First-principles data

We ran rVV10 on Zn5HgS6 (P1) and found that its Voigt–Reuss–Hill shear modulus is 30.61 GPa, its Hill Young's modulus EH is 79.32 GPa, its highest Gamma-point phonon wavenumber of the calculated cell is 338.6 cm-1, its Poisson's ratio νH in the Hill approximation is 0.296, its longitudinal wave velocity of the polycrystalline aggregate is 4.542 km s⁻¹ and its speed of sound (shear waves, polycrystal) is 2.446 km s⁻¹.
When Cs2Ni3Te4 (Fmmm) is calculated with DFT (PBEsol), the Voigt–Reuss–Hill shear modulus is 9.30 GPa, the Hill Young's modulus EH is 23.91 GPa, the Poisson's ratio νH in the Hill approximation is 0.286, the longitudinal wave velocity of the polycrystalline aggregate is 2.309 km s⁻¹ and the speed of sound (shear waves, polycrystal) is 1.264 km s⁻¹.
When monoclinic Lu2AlGaC2 (Pm, No. 6) is calculated with PET-MAD-S 1.6 (machine-learned potential), the Voigt–Reuss–Hill shear modulus is 92.40 GPa, the Hill Young's modulus EH is 215.2 GPa, the mixing enthalpy with respect to Cmcm LuAlC and Cmcm LuGaC is -6.609 meV atom⁻¹, the Poisson's ratio νH in the Hill approximation is 0.164, the longitudinal wave velocity of the polycrystalline aggregate is 5.149 km s⁻¹ and the speed of sound (shear waves, polycrystal) is 3.264 km s⁻¹.
We ran r2SCAN meta-GGA on monoclinic MgCd2S2Te (Cm, No. 8) and found that its Voigt–Reuss–Hill shear modulus is 16.69 GPa, its Hill Young's modulus EH is 45.26 GPa, its Poisson's ratio νH in the Hill approximation is 0.356, its longitudinal wave velocity of the polycrystalline aggregate is 4.108 km s⁻¹, its speed of sound (shear waves, polycrystal) is 1.942 km s⁻¹ and its Debye temperature from elastic constants is 215.4 K.
We ran r2SCAN meta-GGA on Mg4Ga2BiSbN8 (Pm) and found that its Voigt–Reuss–Hill shear modulus is 67.51 GPa, its Hill Young's modulus EH is 173.5 GPa, its mixing enthalpy with respect to Pmc21 Mg2GaSbN4 and Pmc21 Mg2GaBiN4 is 1.783 meV atom⁻¹, its Poisson's ratio νH in the Hill approximation is 0.285, its longitudinal wave velocity of the polycrystalline aggregate is 6.494 km s⁻¹ and its speed of sound (shear waves, polycrystal) is 3.561 km s⁻¹.
When hexagonal HfAuAl (P6_3/mmc, No. 194) is calculated with PET-OMat-S (machine-learned potential), the Voigt–Reuss–Hill shear modulus is 52.86 GPa, the Hill Young's modulus EH is 138.6 GPa, the C11 is 221.7 GPa, the C12 is 85.08 GPa, the C13 is 94.52 GPa and the C33 is 136.2 GPa.
When LaCuHf2N4 (Cmcm) is calculated with DFT (PBEsol), the Voigt–Reuss–Hill shear modulus is 124.8 GPa, the Hill Young's modulus EH is 312.3 GPa, the Poisson's ratio νH in the Hill approximation is 0.252, the longitudinal wave velocity of the polycrystalline aggregate is 6.041 km s⁻¹, the speed of sound (shear waves, polycrystal) is 3.481 km s⁻¹ and the Debye temperature from elastic constants is 497.1 K.
When tetragonal ZrSnSiGeO8 (I-4m2, No. 119) is calculated with SevenNet-0 (machine-learned potential), the Voigt–Reuss–Hill shear modulus is 79.39 GPa, the Hill Young's modulus EH is 208.6 GPa, the C11 is 323.7 GPa, the C12 is 63.30 GPa, the C13 is 131.3 GPa and the C33 is 423.1 GPa.
When trigonal HgGaTeI (P3m1, No. 156) is calculated with DFT-LDA, the Voigt–Reuss–Hill shear modulus is 16.58 GPa, the Hill Young's modulus EH is 43.04 GPa, the C11 is 66.73 GPa, the C12 is 20.36 GPa, the C13 is 25.07 GPa and the C33 is 47.35 GPa.
We ran SevenNet-0 (machine-learned potential) on trigonal FeCo3Ni2 (P3m1, No. 156) and found that its Voigt–Reuss–Hill shear modulus is 63.24 GPa, its Hill Young's modulus EH is 161.9 GPa, its C11 is 209.1 GPa, its C12 is 52.79 GPa, its C13 is 67.38 GPa and its C33 is 346.4 GPa.
When monoclinic CuAg3Zn2Ge2Se8 (C2, No. 5) is calculated with PET-OMat-S (machine-learned potential), the Voigt–Reuss–Hill shear modulus is 18.84 GPa, the Hill Young's modulus EH is 50.34 GPa, the highest Gamma-point phonon wavenumber of the calculated cell is 250.3 cm-1, the mixing enthalpy with respect to I-42m Ag2ZnGeSe4 and I-42m Cu2ZnGeSe4 is 7.332 meV atom⁻¹, the Poisson's ratio νH in the Hill approximation is 0.336 and the longitudinal wave velocity of the polycrystalline aggregate is 3.762 km s⁻¹.
We ran PET-OMat-S (machine-learned potential) on orthorhombic Al3InPAsSb2 (Amm2, No. 38) and found that its Voigt–Reuss–Hill shear modulus is 29.72 GPa, its Hill Young's modulus EH is 75.39 GPa, its highest Gamma-point phonon wavenumber of the calculated cell is 342.4 cm-1, its mixing enthalpy with respect to Amm2 Al4PAsSb2 and Amm2 In4PAsSb2 is 19.94 meV atom⁻¹, its Poisson's ratio νH in the Hill approximation is 0.268 and its empirically predicted hardness HV is 4.488 GPa.
When Cd2Si2Sb3As (C2) is calculated with DFT (PBEsol), the Voigt–Reuss–Hill shear modulus is 25.42 GPa, the Hill Young's modulus EH is 66.04 GPa, the highest Gamma-point phonon wavenumber of the calculated cell is 350.6 cm-1, the mixing enthalpy with respect to I-42d CdSiAs2 and I-42d CdSiSb2 is 10.38 meV atom⁻¹, the Poisson's ratio νH in the Hill approximation is 0.299 and the longitudinal wave velocity of the polycrystalline aggregate is 4.088 km s⁻¹.
When Ni7RhPd2 (C2) is calculated with MACE-MPA-0 (machine-learned potential), the Voigt–Reuss–Hill shear modulus is 83.32 GPa, the Hill Young's modulus EH is 218.7 GPa, the highest Gamma-point phonon wavenumber of the calculated cell is 259.7 cm-1, the mixing enthalpy with respect to Immm Rh4Pd and Immm Ni4Pd is 0.574 meV atom⁻¹, the Poisson's ratio νH in the Hill approximation is 0.313 and the longitudinal wave velocity of the polycrystalline aggregate is 5.580 km s⁻¹.
When monoclinic Tl2Cu2ZrS4 (C2/m, No. 12) is calculated with PET-MAD-S 1.6 (machine-learned potential), the Voigt–Reuss–Hill shear modulus is 20.28 GPa, the Hill Young's modulus EH is 52.53 GPa, the Poisson's ratio νH in the Hill approximation is 0.295, the longitudinal wave velocity of the polycrystalline aggregate is 3.269 km s⁻¹, the speed of sound (shear waves, polycrystal) is 1.762 km s⁻¹ and the Debye temperature from elastic constants is 211.2 K.
When Ba2ThCu2Se5 (C2/m) is calculated with SevenNet-0 (machine-learned potential), the Voigt–Reuss–Hill shear modulus is 15.34 GPa, the Hill Young's modulus EH is 40.45 GPa, the Poisson's ratio νH in the Hill approximation is 0.319, the longitudinal wave velocity of the polycrystalline aggregate is 3.026 km s⁻¹, the speed of sound (shear waves, polycrystal) is 1.562 km s⁻¹ and the Debye temperature from elastic constants is 173.2 K.
When Mn3Fe4 (R3m) is calculated with MEAM (force field) (remark: not the ground state), the Voigt–Reuss–Hill shear modulus is 41.78 GPa, the Hill Young's modulus EH is 115.1 GPa, the C11 is 233.8 GPa, the C12 is 125.7 GPa, the C13 is 108.4 GPa and the C33 is 251.5 GPa.
When tetragonal FeNi2 (I4/mmm, No. 139) is calculated with EAM (force field), the Voigt–Reuss–Hill shear modulus is 140.1 GPa, the Hill Young's modulus EH is 359.7 GPa, the C11 is 447.4 GPa, the C12 is 106.0 GPa, the C13 is 257.3 GPa and the C33 is 393.6 GPa.
When monoclinic ScAu8Ag2 (C2/m, No. 12) is calculated with PET-MAD-S 1.6 (machine-learned potential), the Voigt–Reuss–Hill shear modulus is 25.23 GPa, the Hill Young's modulus EH is 70.20 GPa, the Poisson's ratio νH in the Hill approximation is 0.391, the longitudinal wave velocity of the polycrystalline aggregate is 3.011 km s⁻¹, the speed of sound (shear waves, polycrystal) is 1.273 km s⁻¹ and the Debye temperature from elastic constants is 164.1 K.
When tetragonal Rb2PdH2 (I4/mmm, No. 139) is calculated with PET-OMat-S (machine-learned potential), the Voigt–Reuss–Hill shear modulus is 7.73 GPa, the Hill Young's modulus EH is 19.47 GPa, the C11 is 27.53 GPa, the C12 is 8.43 GPa, the C13 is 5.11 GPa and the C33 is 29.22 GPa.
We ran r2SCAN+rVV10 on monoclinic AlSiTe (C2/m, No. 12) and found that its Voigt–Reuss–Hill shear modulus is 22.31 GPa, its Hill Young's modulus EH is 54.80 GPa and its Poisson's ratio νH in the Hill approximation is 0.228.
When orthorhombic Co6GaAl5 (Cmmm, No. 65) is calculated with MACE-MPA-0 (machine-learned potential), the Voigt–Reuss–Hill shear modulus is 109.9 GPa, the Hill Young's modulus EH is 276.1 GPa, the Poisson's ratio νH in the Hill approximation is 0.256, the longitudinal wave velocity of the polycrystalline aggregate is 7.107 km s⁻¹, the speed of sound (shear waves, polycrystal) is 4.069 km s⁻¹ and the Debye temperature from elastic constants is 593.9 K.
When monoclinic Bi3As5Te6 (Pm, No. 6) is calculated with PET-OMat-S+D3(BJ) (machine-learned potential), the Voigt–Reuss–Hill shear modulus is 21.96 GPa, the Hill Young's modulus EH is 56.32 GPa, the highest Gamma-point phonon wavenumber of the calculated cell is 189.1 cm-1, the mixing enthalpy with respect to R-3m Bi4Te3 and R-3m As4Te3 is 24.92 meV atom⁻¹, the Poisson's ratio νH in the Hill approximation is 0.282 and the longitudinal wave velocity of the polycrystalline aggregate is 3.137 km s⁻¹.
When orthorhombic La4Pd3PtP2As2O4 (Fmm2, No. 42) is calculated with MACE-MPA-0 (machine-learned potential), the Voigt–Reuss–Hill shear modulus is 33.80 GPa, the Hill Young's modulus EH is 89.68 GPa, the highest Gamma-point phonon wavenumber of the calculated cell is 494.9 cm-1, the mixing enthalpy with respect to P4mm La2Pd2PAsO2 and P4mm La2Pt2PAsO2 is -5.888 meV atom⁻¹, the Poisson's ratio νH in the Hill approximation is 0.327 and the longitudinal wave velocity of the polycrystalline aggregate is 4.115 km s⁻¹.